{"formula": "Al2CuPt", "sg": "P2/m", "xc": "GGA-PBEsol", "vt (polycrystal) [km/s]": 2.562, "Debye characteristic temperature from elastic data [K]": 355.5}